Simulation summary

r²SCAN+rVV10 predicts that the (10-12) surface of Sr3SbBO3 in P63/mmc has a semilocal ionisation potential IP = E_vac − EV of 2.93 eV and an electron affinity Eea calculated with a semilocal XC functional of 0.37 eV.
r²SCAN+rVV10 predicts that the (110) surface plane of maricite-type sodium iron(II) phosphate has a semilocal ionisation potential IP = E_vac − EV of 4.69 eV and an electron affinity Eea calculated with a semilocal XC functional of 3.54 eV.
r²SCAN+rVV10 predicts that the (110) surface plane of NaGaGeS4 in I-4 (atoms: as cut) (remark: from the mean of two faces 0.7 eV apart) has a semilocal ionisation potential IP = E_vac − EV of 6.60 eV and an electron affinity Eea calculated with a semilocal XC functional of 3.35 eV.
r²SCAN+rVV10 predicts that the (11-20) surface plane of Pr3NbO4Br6 in P63/m (remark: 4f levels left out) has a semilocal ionisation potential IP = E_vac − EV of 8.02 eV and an electron affinity Eea calculated with a semilocal XC functional of 5.27 eV.
r²SCAN gives the (0001) surface plane of hexagonal perovskite Ba5Nb4O15 a semilocal ionisation potential IP = E_vac − EV of 5.17 eV and an electron affinity Eea calculated with a semilocal XC functional of 1.96 eV.
r²SCAN+rVV10 predicts that the (001) surface plane of SnIrSe in Pbca (against: InP) (remark: about 0.6 eV less on a face of like energy) has a semilocal ionisation potential IP = E_vac − EV of 5.39 eV and an electron affinity Eea calculated with a semilocal XC functional of 4.54 eV.
r²SCAN+rVV10 gives the (110) surface plane of MgS (magnesium monosulfide) in F-43m (atoms: as cut, against: water) a semilocal ionisation potential IP = E_vac − EV of 5.73 eV and an electron affinity Eea calculated with a semilocal XC functional of 1.51 eV.
r²SCAN+U+rVV10 predicts that the (110) surface of α-MnMoO4 in C2/m (against: GaAs) has a semilocal ionisation potential IP = E_vac − EV of 5.75 eV and an electron affinity Eea calculated with a semilocal XC functional of 3.21 eV.
r²SCAN+rVV10 predicts that the (0001) surface plane of ScGeTe3 in R-3 has a semilocal ionisation potential IP = E_vac − EV of 5.59 eV and an electron affinity Eea calculated with a semilocal XC functional of 4.89 eV.
r²SCAN+rVV10 gives the (100) surface plane of MgBe2Te3 in Cmc21 a semilocal ionisation potential IP = E_vac − EV of 5.68 eV and an electron affinity Eea calculated with a semilocal XC functional of 2.90 eV.
r²SCAN+rVV10 gives the (312) surface of CdZn4O5 in I-4 a semilocal ionisation potential IP = E_vac − EV of 6.02 eV and an electron affinity Eea calculated with a semilocal XC functional of 5.28 eV.
r²SCAN gives the (110) surface plane of MgGa2SiN4 in Pmn21 (remark: about 0.7 eV more on a face of like energy) a semilocal ionisation potential IP = E_vac − EV of 5.51 eV and an electron affinity Eea calculated with a semilocal XC functional of 1.91 eV.
r²SCAN+rVV10 gives the (0001) surface plane of rhombohedral lanthanum oxide fluoride a semilocal ionisation potential IP = E_vac − EV of 6.03 eV and an electron affinity Eea calculated with a semilocal XC functional of 1.41 eV.
r²SCAN+rVV10 gives the (010) surface plane of Ba2Ta2O7 in Cmcm (atoms: as cut) a semilocal ionisation potential IP = E_vac − EV of 5.83 eV and an electron affinity Eea calculated with a semilocal XC functional of 2.44 eV.
r²SCAN+rVV10 predicts that the (010) surface plane of β-trilithium vanadate (atoms: as cut) has a semilocal ionisation potential IP = E_vac − EV of 6.22 eV and an electron affinity Eea calculated with a semilocal XC functional of 1.78 eV.
r²SCAN+D3 gives the (011) surface of MgTeO4 in P21/c a semilocal ionisation potential IP = E_vac − EV of 8.25 eV and an electron affinity Eea calculated with a semilocal XC functional of 6.00 eV.
r²SCAN+rVV10 predicts that the (001) surface plane of BiGaO3 in Pcca (against: water) has a semilocal ionisation potential IP = E_vac − EV of 6.60 eV and an electron affinity Eea calculated with a semilocal XC functional of 4.26 eV.
r²SCAN predicts that the (100) surface plane of YInSe3 in Pnma has a semilocal ionisation potential IP = E_vac − EV of 5.94 eV and an electron affinity Eea calculated with a semilocal XC functional of 5.07 eV.
r²SCAN+rVV10 gives the (010) surface plane of Cu2MgGeTe3S in Cm (against: water) a semilocal ionisation potential IP = E_vac − EV of 5.28 eV and an electron affinity Eea calculated with a semilocal XC functional of 4.64 eV.
r²SCAN gives the (110) surface plane of MgGeAs2 (magnesium germanium diarsenide) in I-42d (against: GaAs) a semilocal ionisation potential IP = E_vac − EV of 5.21 eV and an electron affinity Eea calculated with a semilocal XC functional of 3.99 eV.
r²SCAN+rVV10 gives the (0001) surface plane of SbSiTe3 in R-3 (atoms: as cut, against: water) a semilocal ionisation potential IP = E_vac − EV of 4.36 eV and an electron affinity Eea calculated with a semilocal XC functional of 3.83 eV.